According to HSE06@PBE, a sheet of Sn2S3Se (Cm) (1 layer) (remark: doubtful) has an electron affinity of 5.09 eV.
According to r2SCAN+D3(BJ), a 2D sheet of ordered InSe0.5S0.5 (Imm2, orthorhombic) (2-layer) has an electron affinity of 4.44 eV.
At the HSE12 level, the (110) surface plane of AgBi3Br2O4 (Amm2, orthorhombic) (3.9 Å slab) shows an electron affinity of 3.41 eV.
According to optB86b-vdW, the (010) surface of Cd2P3I (C2/c) (4.6 Å film) has an electron affinity of 4.24 eV.
At the HISS level, the (11-20) surface of FrRuF6 (R-3m) (4.1 Å film) shows an electron affinity of 5.40 eV.
According to DFT-LDA, a 2D sheet of Bi2Se2Te (R3m, rhombohedral) (layer number N = 1) (remark: doubtful) has an electron affinity of 4.74 eV.
At the HSEsol level, a 2D sheet of ordered ZrS1.5Se0.5 (Pmn21, orthorhombic) (layer number N = 1) shows an electron affinity of 5.18 eV.
According to HISS, Te_Se (site 4 of 5) in a sheet of Ga6SSe5 (1 out of 15) (remark: doubtful) has an electron affinity of 3.35 eV.